First-principles data

[RPBE on r2SCAN+rVV10 geometries] a shorted capacitor of tetragonal (P4mm) KNbO3 (001) between Al(001) electrodes, 17 cation planes thick, ending in NbO2, fcc Al strained to fit the film, abrupt single-domain model (remark: not checked against measurements; sensitive to the k-mesh; carriers spilled into the film in r2SCAN+rVV10, so barriers and fields reflect a pinned band edge, not the interface): out-of-plane internal field E_int in the film (positive if parallel to the polarization) = 0.1 MV/cm
[RPBE on r2SCAN+rVV10 geometries] shorted FeCAP made of (001)-oriented Pca21 Hf0.5Zr0.5O2 and W(110) electrodes, 8 cation planes thick, ordered alloy, bcc W strained to fit the film, abrupt single-domain model, polarization counted from cubic fluorite, with 1/2 O removed and 1/2 N added for each outermost cation at its top interface, polarized toward the top interface (remark: not checked against measurements): out-of-plane internal field E_int in the film (positive if parallel to the polarization) = -1.5 MV/cm
[r2SCAN+rVV10] short-circuited TaN(111)/GaN(0001)/TaN(111) capacitor with a wurtzite film and N-terminated electrodes, thickness 8 cation planes, B1-TaN strained in plane to the ferroelectric, atomically sharp interfaces, monodomain (remark: not checked against measurements; an electrode reconstructed): out-of-plane internal field E_int in the film (positive if parallel to the polarization) = -1.8 MV/cm
[RPBE on r2SCAN+rVV10 geometries] SrRuO3/t-BaTiO3 (P4mm)/SrRuO3 (001) junction with SrO-terminated electrodes at zero bias (short circuit), 25 cation layers, TiO2-terminated, cubic perovskite SrRuO3 strained to match the film, abrupt interfaces, single domain (remark: not checked against measurements; a band edge is near the Fermi level in r2SCAN+rVV10, so carriers may spill into the film): out-of-plane internal field E_int in the film (positive if parallel to the polarization) = -1.7 MV/cm
[RPBE on r2SCAN+rVV10 geometries] shorted FeCAP made of (001)-oriented Pca21 ZrO2 and Mo(110) electrodes, 8-cation-layer film, bcc-Mo strained to the film lattice, abrupt monodomain model, polarization referenced to the cubic fluorite phase (remark: not checked against measurements): out-of-plane internal field E_int in the film (positive if parallel to the polarization) = -1.1 MV/cm
[TASK on r2SCAN+rVV10 geometries] a shorted capacitor of wurtzite Al0.67Sc0.33N (0001) between Pt(001) electrodes, 8 cation planes thick, ordered alloy with zigzag chains of the rarer cation, fcc Pt strained to fit the film, abrupt single-domain model (remark: not checked against measurements; the electrode is strained by up to 5.8%): out-of-plane internal field E_int in the film (positive if parallel to the polarization) = 1.2 MV/cm
[RPBE on r2SCAN+rVV10 geometries] BaTiO3(001) thin-film capacitor (polar tetragonal P4mm phase) with TiN(001) electrodes at zero bias (short circuit), 17 cation planes thick, ending in TiO2, rock-salt TiN strained to fit the film, abrupt single-domain model (remark: not checked against measurements; the electrode is strained by up to 6.1%; carriers spilled into the film in r2SCAN+rVV10, so barriers and fields reflect a pinned band edge, not the interface): out-of-plane internal field E_int in the film (positive if parallel to the polarization) = -0.6 MV/cm
[r2SCAN+rVV10] MoN/o-Hf0.5Zr0.5O2/MoN stack in short circuit ((001)-oriented Pca2_1 film, Mo-terminated (0001) electrodes), t_FE = 8 cation layers, ordered alloy, MoN (NiAs type) strained to match the FE, single domain, abrupt electrode/FE interfaces, P = 0 for cubic fluorite (remark: not checked against measurements; the electrode is strained by up to 8.1%): out-of-plane internal field E_int in the film (positive if parallel to the polarization) = 4.2 MV/cm
[RPBE on r2SCAN+rVV10 geometries] WN/o-HfO2/WN stack in short circuit ((111)-oriented Pca2_1 film, W-terminated (0001) electrodes), MFM stack with abrupt interfaces, single-domain FE of 6 cation layers, NiAs-type WN strained to the FE lattice, P counted from nonpolar cubic fluorite (remark: not checked against measurements; the electrode is strained by up to 5.0%): out-of-plane internal field E_int in the film (positive if parallel to the polarization) = 4.5 MV/cm
[PBEsol on r2SCAN+rVV10 geometries] shorted FeCAP made of (111)-oriented Pca21 Hf0.5Zr0.5O2 and Ru(0001) electrodes, thickness: 6 cation planes, alloy: ordered, electrodes: hcp Ru strained to the film, model: abrupt single-domain, P reference: cubic fluorite, top interface: +1/2 N per outermost cation, P direction: top to bottom (remark: not checked against measurements): out-of-plane internal field E_int in the film (positive if parallel to the polarization) = -0.5 MV/cm
[r2SCAN+rVV10] short-circuited Rh/BaTiO3/Rh heterostructure (tetragonal P4mm film, all layers (001)-oriented), 17 cation planes thick, ending in TiO2, fcc Rh strained to fit the film, abrupt single-domain model (remark: not checked against measurements; carriers spilled into the film in r2SCAN+rVV10, so barriers and fields reflect a pinned band edge, not the interface): out-of-plane internal field E_int in the film (positive if parallel to the polarization) = -2.0 MV/cm
[r2SCAN+rVV10] wurtzite Al0.67Sc0.33N(0001) sandwiched between short-circuited Re(0001) electrodes, 8-cation-layer film, minority cations ordered in zigzag chains, hcp-Re electrodes strained to the film lattice, monodomain model with sharp interfaces (remark: not checked against measurements): out-of-plane internal field E_int in the film (positive if parallel to the polarization) = 0.6 MV/cm
[RPBE on r2SCAN+rVV10 geometries] w-Al0.67Sc0.33N(0001) capacitor (Al(111) electrodes, shorted, V = 0), 8 cation planes thick, ordered alloy with zigzag chains of the rarer cation, fcc Al strained to fit the film, abrupt single-domain model, with 1/3 N added for each outermost cation at its top interface, polarized toward the top interface (remark: not checked against measurements; an electrode reconstructed): out-of-plane internal field E_int in the film (positive if parallel to the polarization) = 0.0 MV/cm
[RPBE on r2SCAN+rVV10 geometries] a shorted capacitor of polar (Pca21) Hf0.5Zr0.5O2 (001) between TaN(110) electrodes, 8 cation planes thick, ordered alloy, rock-salt TaN strained to fit the film, abrupt single-domain model, polarization counted from cubic fluorite (remark: not checked against measurements): out-of-plane internal field E_int in the film (positive if parallel to the polarization) = -3.4 MV/cm
[r2SCAN+rVV10] short-circuited TiN(111)/Al0.67Sc0.33N(0001)/TiN(111) capacitor with a wurtzite film and Ti-terminated electrodes, 6 cation layers thick, ordered alloy with minority cations in zigzag chains, rock-salt TiN strained to match the film, abrupt interfaces, single domain (remark: not checked against measurements; the electrode is strained by up to 5.6%; the film is so thin that its interfaces distort its middle): out-of-plane internal field E_int in the film (positive if parallel to the polarization) = 11.1 MV/cm
[TASK on r2SCAN+rVV10 geometries] ferroelectric orthorhombic (Pca2_1) HfO2(001) sandwiched between short-circuited Si-terminated MoSi2(001) electrodes, 8 cation planes thick, tetragonal MoSi2 strained to fit the film, abrupt single-domain model, polarization counted from cubic fluorite (remark: not checked against measurements): out-of-plane internal field E_int in the film (positive if parallel to the polarization) = 4.5 MV/cm